the transition state of the gas-phase protolysis In(CH3)3 + CH3SH → In(CH3S)(CH3)2 + CH4 (singlet path) was studied in ωB97X-D3(BJ), where its bond-breaking In···C distance equals 2.36 Å, its Mayer bond order of the scissile indium–carbon bond equals 0.59, its bond-breaking H···S distance equals 1.58 Å, its Mayer bond order of the scissile hydrogen–sulfur bond equals 0.57, its distance between the In and S atoms of the bond being made equals 2.62 Å and its MBO(In···S) for the bond being formed equals 0.49.